dissociation of adsorbed CH3CCHCCH2 to adsorbed CH3CCHCCH and H on Sc/Si-terminated ScSi(010) (unit cell with c < a < b); harmonic transition-state theory on rev-vdW-DF2 (remark: this method missed its lab check on barriers); log10 of the forward rate constant in s⁻¹ (200 °C): 4.7; log10 of the forward rate constant in s⁻¹ (300 °C): 6.2; log10 of the forward rate constant in s⁻¹ (400 °C): 7.4; log10 of the backward rate constant in s⁻¹ (300 °C, per site at unit coverages): 5.9
ordered Hf0.5Zr0.5O2 [Pc, monoclinic], H at an interstitial site neighboring Ti replacing Hf, polar orthorhombic phase, Hf and Zr in alternate (001) planes, charge 0, spin 1/2, about C1 symmetry, nucleus: Ti with 7 O at 2.08 to 2.36 Å and 1 H at 2.30 Å, part of the defect and with the most spin; HSE06 hybrid DFT (remark: transition-metal guests' couplings missed their lab check; much of the isotropic part may be the PAW potential's error; the orbital term is left out, and may be large); principal ⁴⁷Ti hyperfine value (smallest in size): 20.5 MHz; principal ⁴⁷Ti hyperfine value (middle in size): 34.3 MHz; principal ⁴⁷Ti hyperfine value (largest in size): 80.6 MHz; core-polarization part of the isotropic ⁴⁷Ti hyperfine coupling: 61.8 MHz
bare Co(0001), N atom (in C6H14N; bonded to 2 C, and to 2 Co of the surface) of the adsorbed product of the step SiH3(NiPr2) → SiH3* + NiPr2*, coverage 1.19 per nm²; r2SCAN ΔSCF on r2SCAN+rVV10 geometries (remark: not checked against measurements; the product may have lower forms); core-level N 1s binding-energy shift (relative to N bonded to 2 C and Si in gaseous SiH3(NiPr2), after adding the adsorbate-free surface's work function): -1.06 eV; initial-state part of the N 1s shift (relative to N bonded to 2 C and Si in gaseous SiH3(NiPr2), after adding the adsorbate-free surface's work function): 1.93 eV; final-state (screening) part of the N 1s shift (relative to N bonded to 2 C and Si in gaseous SiH3(NiPr2), after adding the adsorbate-free surface's work function): -2.99 eV
a-InGaZnO4 functionalized with OH at 6.9 groups/nm², surface Ga atom (bonded to 3 O, and to N of the adsorbate; 0.9 Å below the adsorbate-free surface's top heavy atom) beside the adsorbed product of the step O-H* + O-W(NtBu)2(NMe2)* → (O)2W(NtBu)2* + HNMe2 (earlier: W(NtBu)2(NMe2)2 binds at O-H and loses NMe2 as HNMe2), adsorbed at a surface density of 0.86 × 10¹⁴ per cm²; r2SCAN+rVV10 (remark: one small patch, and a learned potential made the glass; the surface is metastable, as it has a lower form; the product may have lower forms); shortest bond length Ga-O: 1.85 Å; longest bond length Ga-O: 1.89 Å; bond length Ga-N (to the adsorbate): 1.90 Å
pseudomorphic Si0.5Ge0.5 on Si(001), Si atom (bonded to 3 Si at 2.36 to 2.60 Å and 1 Ge at 2.41 Å; 2.1 Å from the defect's centre; 0.5 Å into the Si from the interface) at a Ge vacancy (charge -2; 0.7 Å into the Si0.5Ge0.5 from the interface) in a stack; r2SCAN ΔSCF on HSE06 geometries (remark: atoms' shifts narrowly missed their lab check; one small model of the interface; the frozen core made Si's shifts 12% too large in test molecules; includes this model's interface dipole); core-level Si 2p binding-energy shift (relative to the mean line inside the Si0.5Ge0.5 without the defect): -0.71 eV
surface step TiO(CH3CH(CH3)O)2* → TiO(CH3CH(CH3)O)* + CH3CH(CH3)O* on the N/Ti-terminated TiN(100) surface; r2SCAN+rVV10//rev-vdW-DF2 (remark: this method puts whole depositions too far uphill); reaction energy (each species adsorbed separately): 1.20 eV
tetragonal Al3 Ru2 [I4/mmm, tetragonal], P at an interstitial site, most favorable position, P surrounded by 2 Al and 4 Ru atoms, supplied by PH3 decomposition with H2 evolution; PBEsol on rescaled r2SCAN geometries (remark: not checked against measurements); solution energy (without zero-point energy): 2.22 eV; solution energy (with zero-point energy from r2SCAN): 2.07 eV
short-circuited W(110)/Hf0.5Zr0.5O2(001)/W(110) capacitor with a polar Pca2_1 film, 8 cation planes thick, ordered alloy, bcc W strained to fit the film, single domain, polarization counted from cubic fluorite, with Si in place of all the outermost cations at its top interface; LDA on r2SCAN+rVV10 geometries (remark: not checked against measurements; an interface reacted); difference between the polarities in the two interfaces' mean electron barrier (polarized up minus down): -0.51 eV
Ta4N5 [I4/m], F trapped at a vacancy of N, the lowest of the inequivalent N sites, F next to 4 Ta and 12 N, including the vacancy's formation, F taken from HF with release of H2, removed N referred to the pure element; PBEsol on rescaled r2SCAN geometries (remark: not checked against measurements); solution energy (without zero-point energy): 3.04 eV; solution energy (with zero-point energy from r2SCAN): 2.96 eV
GaN(0001), with NH2 on three in four of the top Ga atoms and NH3 on the rest, C atom (in C2H3O2, which has no bond to the surface; bonded to 2 O and C) of reacted acetic acid (split into C2H3O2 (with no bond to the surface) and H (on N)), coverage 0.95 per nm²; HSE06 ΔSCF on r2SCAN+rVV10 geometries (remark: its lab check passed, but had no case like this; the slab has an unscreened polarization field; the slab's own field lowers the top's lines by roughly 0.2 eV against the substrate's; other products may be lower); core-level C 1s binding energy (from the vacuum level of the adsorbate-free surface, calibrated to one measured line): 292.01 eV
Ru(cod)(CO)3 adsorbed on Ru(0001) precovered with 7.5 CO per nm², 1.59 nm² cell, cod: 1,5-cyclooctadiene; RPBE//rev-vdW-DF2 (remark: the same calculation in rev-vdW-DF2 missed its lab check on clean surfaces; a ligand is bound by another atom than usual); adsorption energy (negative if bound): 0.88 eV; change in adsorption energy from the clean surface (positive if weaker): 2.21 eV
β-Si3N4 (0001) face with 6.0 NH2/nm² plus 6.0 NH/nm², after 6.0/nm² of the NH2 were swapped for Cl, one impact of a neutral 50 eV Ar atom, polar angle 0°, aim 0.1 Å from highest Si, trajectory clearing Cl at 1.7 Å above the top by 1.00 Å and Si at 0.1 Å below the top by 0.10 Å, T_slab = 0 K, depth origin at the host's highest atom, positive downward; r2SCAN molecular dynamics (remark: one trajectory, not a mean); gain in potential energy (at 0.8 fs): -0.01 eV; gain in potential energy (at 5 fs): 0.09 eV; gain in potential energy (at 9.2 fs): 1.06 eV; gain in potential energy (at 13.4 fs): 6.11 eV; gain in potential energy (at 18.8 fs): 16.18 eV; gain in potential energy (at 25.3 fs): 7.61 eV